compound, space group, case, experiment, method, remark, result
Fe3NiSi (1 1 0), No. 198, -, -, r2SCAN, -, work function 4.58 eV
Nb7Ru6B8, No. 175, -, -, r2SCAN, -, volume 11.7 Å³ per atom
Cu2NiMn3O8, No. 166, -, "CuNi0.5Mn1.5O4 (alloy, spinel): saturation moment per atom 0.45 μB (4.2 K)", r2SCAN, -, largest atomic moment 2.68 μB; magnetisation 0.58 T; lead of parallel spins over the best other order -39 meV per magnetic atom
Lu2Mn3Sb3O14, No. 12, -, -, r2SCAN+U, the magnetic order is undecided, magnetic moment 0.18 μB per atom
Mo5Ge3, I4/mcm, (112) surface, -, r2SCAN, -, work function 4.17 eV
IrHgIn3, No. 221, -, -, r2SCAN, -, volume 27.6 Å³ per atom
SnVO4, No. 109, -, -, r2SCAN+U+rVV10, -, largest atomic moment 0.84 μB; magnetisation 0.00 T; lead of parallel spins over the best other order -1 meV per magnetic atom
Gd(OH)S, P21/m, -, -, r2SCAN, -, density 5.32 g/cm³; energy above competing phases -14 meV/atom; cohesive energy 5.26 eV/atom
WC-type VN, -, H in an interstitial position (H_i), -, r2SCAN, in a cell of 16 atoms, binding energy of one added H atom -1.06 eV; volume that one added H atom takes up 2.2 Å³
Hf3ZrO (0 0 1), No. 12, -, -, RPBE, "on (001), N next to Hf, H to Hf and Zr", energy of NH3's fragments side by side in RPBE -2.34 eV
ZrPd5Ge, P4/mmm, -, -, r2SCAN, -, shear modulus 63 GPa; Young's modulus 169 GPa
NdBiO2Br2, No. 99, -, -, r2SCAN+D4, -, formation energy -2.24 eV per atom